Simulation summary

ordered Pd$_3$AuMg$_{1.5}$Cd$_{0.5}$ (space group I4mm)
functional: DFT-r2SCAN
formation energy from the elements: -0.51 eV/atom